First-principles data

crystal & space group & theory & formation energy per atom [eV per atom] \\
\hline
half-Heusler HoPtSb & - & r2SCAN & -1.38 \\
Ca2ScSbO6 & P21/m & r2SCAN & -2.94 \\